Compound; Symmetry; System; Functional; Result
barium lead zirconium oxide BaPbZr₂O₆; Pmm2, No. 25; -; DFT-PBEsol; "length of lattice vector a 4.171 Å; b-axis lattice constant 8.333 Å; c-axis length 4.203 Å; ρ_calc 7.081 g/cm³; nearest-neighbor distance averaged over all atoms 2.183 Å"
Al-Co-Pt-Ni compound AlCoPtNi; Pmmm, No. 47; uniaxial strain ε = +2% along [001]; DFT-PBEsol; "length of lattice vector a 3.579 Å; b-axis lattice constant 3.653 Å; c-axis length 3.778 Å; ρ_calc 11.42 g/cm³; nearest-neighbor distance averaged over all atoms 2.557 Å; shortest bond length from Al to its first coordination sphere 2.557 Å"